InGa5P3Sb3 (P3m1), biaxially strained by -3% in the (11-20) plane by PET-MAD-S 1.6 (machine-learned potential) => softest optical mode frequency at q = 0 (negative if unstable) 25.06 cm^-1